DFT results

clean tungsten (110) surface, reaction [C2H3O2]* + HfCpCl3 → Cl* + [C2H3O2]Hf(C5H5)Cl2* (HfCpCl3 = trichloro(cyclopentadienyl)hafnium) at a full inhibitor layer of acetic acid (bound by AcOH → C2H3O2* + ½ H2; 7.4 per nm²), 1.48 nm² supercell, gas pressure 10 Pa
functional: transition-state theory on r²SCAN+rVV10
remark: not checked against measurements; from a constrained structure, not a true saddle; with estimated vibrations
log10 of the prefactor of the reaction from the adsorbed state in s⁻¹ at 250 °C: 12.2
base-10 logarithm of the unimolecular rate constant from the adsorbed state in s⁻¹ at 250 °C: -31.2